Simulation summary

crystal, space group, case, method, relative change in the (0001) interplanar spacing [%]
Al2PSb, R3m, -1% biaxial strain parallel to (0001), PBE, 0.502
WSeTe, P-3m1, +1% biaxial strain in the (0001) plane, r²SCAN+D3(BJ), -0.450
Ti2CN, R-3m, +0.75% biaxial strain in the (0001) plane, LDA, -0.445
Ga4InP2Sb3, R3m, +1.5% biaxial strain parallel to (0001), PBEsol, -0.720